Computed values

diamond cubic Si, (C_i + Sn_Si) complex, μ_tot(q = +1) = 1 μB, μ_tot(q = 0) = 0 μB by HISS (remark: such values missed their lab check) -> full width at half maximum of the emission band at 0 K for electron capture at charge +1 0.16 eV, free-to-bound emission linewidth at 0 K (hole capture in charge state 0) 0.15 eV
reaction TiCp2(NH)* → TiCp(NH)* + (Cp)* on N/Ti-terminated TiN(100) by rev-vdW-DF2 (remark: this method missed its lab check) -> ETS − EIS, with the adsorbed reactant as initial state 0.31 eV
α-cristobalite SiO2(101) with 4.9 single silanols per nm², reaction O-V(NMe2)3* + H2O → O-V(NMe2)2(OH)* + HNMe2 (co-reactant's ligand exchange; following O-H* + V(NMe2)4 → O-V(NMe2)3* + HNMe2; the grafted V is bonded to one O of the surface), 1.63 nm² cell by rev-vdW-DF2//r2SCAN+rVV10 (remark: not checked against measurements; the reference surface isn't in its lowest form; the reference surface relaxed to a lower form) -> reactant adsorption energy (negative if bound) -0.52 eV, E(separated products) − E(separated reactants) -0.12 eV, reaction energy at the most stable site found, from separated reactants to separated products -0.35 eV, energy of the adsorbed products relative to the separated reactants, before desorption -0.75 eV, energy of desorption of the gaseous product 0.63 eV
isolated Ga adatom on clean β-Si3N4(0001) by rev-vdW-DF2 (remark: the same calculation in r2SCAN+rVV10 missed its lab check on barriers; the adatom is metastable, as it's lower once it enters or rearranges the surface; the surface is metastable, as it has a lower form) -> adatom migration barrier for hopping in the most favorable direction 0.427 eV
Mg impurity at the coincidence-matched Ir(111)/Ta(110) (bcc) heterointerface, most stable site, one solute atom per 0.77 nm², matched at 6:5 surface cells, rotated by 19.5°, Ta strained by 0.8% and -1.3% by r2SCAN (remark: an idealized interface, with no sites tried inside the Ta) -> smallest Mg-Ir spacing around the Mg solute 2.71 angstrom, atoms-in-molecules (AIM) charge of the Mg solute atom 1.64 e, V_Voronoi of the Mg solute 14.8 Å^3
a-Ga-Zn-O (cation ratio Ga:Zn = 5:1), O atom (bonded to 2 Ga and 1 Zn; 3.42 Å from the defect) at an O vacancy (charge 0; the missing O was bonded to 1 Ga and 2 Zn; nearest metals Ga at 1.5 Å, Zn at 1.6 Å, Zn at 2.5 Å, Ga at 3.2 Å and Ga at 3.5 Å) by LAK on r2SCAN geometries (remark: such values missed their lab check; a learned potential made the glass) -> NQCC C_Q for ¹⁷O 5.18 MHz
single Cu-for-Si substitution 3.4 Å under the mixed Si–Ti termination of TiSi(210), b < c < a setting by rev-vdW-DF2 -> vertical offset of Cu above the highest atoms of the clean substrate -3.37 angstrom, shift of Cu from its lattice site 0.04 angstrom, Cu–Si nearest-neighbour distance 2.30 angstrom, Cu–Ti nearest-neighbour distance 2.54 angstrom, net Bader charge of Cu -1.14 e, maximal displacement magnitude among host atoms 0.07 angstrom
a-In–Ga–Zn–O with cation ratio In:Ga:Zn = 2:3:1, O atom (bonded to 1 In, 1 Ga and 1 Zn; 2.85 Å from the defect) at an O vacancy holding two H (charge +2; as one H on metal and a hydroxyl; the missing O was bonded to 2 In and 1 Ga; nearest metals Ga at 1.8 Å, In at 2.1 Å, In at 2.5 Å, Ga at 2.9 Å and Zn at 3.1 Å) by LAK on r2SCAN geometries (remark: such values missed their lab check; a learned potential made the glass) -> NQCC C_Q for ¹⁷O 5.57 MHz